Task: estimate the PET-OMat-S (machine-learned potential) result for BaPbHfZrO6 (Pmmm) (+1.5% biaxial strain in the (001) plane).
Answer: elastic strain energy 5.939 meV atom⁻¹ and average in-plane stress (tensile positive) 4.202 GPa

Q: What does PBEsol give for Mg2OsH6 (Fm-3m) (+2% biaxial strain in the (111) plane, other dimensions held)?
A: The elastic strain energy is 3.589 meV atom⁻¹ and the average in-plane stress (tensile positive) is 3.741 GPa.

Task: estimate the PET-MAD-S 1.6 (machine-learned potential) result for a 2D slab of ordered GeS0.5Se0.5 (+1.2% biaxial strain in its plane) (remark: doubtful: it relaxed to a cell whose proportions differ from the given one's by over 8%).
Answer: elastic strain energy 1.551 meV atom⁻¹ and average in-plane stress σ2D (+ tensile, − compressive) 0.485 N/m

Q: What does CHGNet 0.3.0 (machine-learned potential) give for MnFeNi2 (I-4m2) (+2.4% biaxial strain in the (001) plane) (remark: not the ground state; doubtful: it relaxed to a cell whose proportions differ from the given one's by over 8%)?
A: The elastic strain energy is 2.633 meV atom⁻¹ and the average in-plane stress (tensile positive) is 1.415 GPa.

Q: What does PBE give for Mo6GaAs (Pm-3) (+2% biaxial strain in the (001) plane, other dimensions held)?
A: The elastic strain energy is 19.00 meV atom⁻¹ and the average in-plane stress (tensile positive) is 9.851 GPa.

Q: What does MACE-MPA-0 (machine-learned potential) give for Ge3SiO8 (R-3) (-1.2% biaxial strain in the (0001) plane)?
A: The elastic strain energy is 4.360 meV atom⁻¹ and the average in-plane stress (tensile positive) is -6.887 GPa.

Task: estimate the PBE result for cubic InAs (F-43m) (+1% biaxial strain in the (110) plane).
Answer: elastic strain energy 1.415 meV atom⁻¹ and average in-plane stress (tensile positive) 0.948 GPa

Q: What does RPBE give for a 2D slab of ordered W0.5Mo0.5O3 (-1.5% biaxial strain in its plane)?
A: The elastic strain energy is 4.305 meV atom⁻¹ and the average in-plane stress σ2D (+ tensile, − compressive) is -2.660 N/m.

Q: What does CHGNet 0.3.0 (machine-learned potential) give for CrTaO4 (I4_1md) (+2.4% biaxial strain in the (110) plane)?
A: The elastic strain energy is 8.005 meV atom⁻¹ and the average in-plane stress (tensile positive) is 4.830 GPa.

Q: What does PET-OMat-S (machine-learned potential) give for Pb2FeNbO6 (P4/mmm) (-1.5% biaxial strain in the (100) plane)?
A: The elastic strain energy is 5.641 meV atom⁻¹ and the average in-plane stress (tensile positive) is -4.690 GPa.

Task: estimate the PET-OMAD-S (machine-learned potential) result for a 2D slab of CuSnO2 (+0.75% biaxial strain in its plane).
Answer: elastic strain energy 1.316 meV atom⁻¹ and average in-plane stress σ2D (+ tensile, − compressive) 0.769 N/m

Q: What does PBE give for chalcopyrite ZnGeAs2 (I-42d) (-1% uniaxial strain along [001])?
A: The elastic strain energy is 0.506 meV atom⁻¹ and the σ_uniaxial (tensile > 0) is -0.660 GPa.

Q: What does PBE give for InGaAlN3 (Cm) (+3% uniaxial strain along [100])?
A: The elastic strain energy is 7.498 meV atom⁻¹ and the σ_uniaxial (tensile > 0) is 6.388 GPa.

Task: estimate the PBEsol result for InOF (Fddd) (+6.75% shear strain between [100] and [010]).
Answer: elastic strain energy 12.93 meV atom⁻¹ and shear component of the stress tensor 4.864 GPa

Q: What does MACE-MPA-0 (machine-learned potential) give for Be2Cr (P6_3/mmc) (-0.8% biaxial strain in the (10-10) plane)?
A: The elastic strain energy is 1.247 meV atom⁻¹ and the average in-plane stress (tensile positive) is -2.844 GPa.

Q: What does r2SCAN give for high quartz (SiO2) (-2.4% biaxial strain in the (0001) plane, other dimensions held)?
A: The elastic strain energy is 14.92 meV atom⁻¹ and the average in-plane stress (tensile positive) is -7.504 GPa.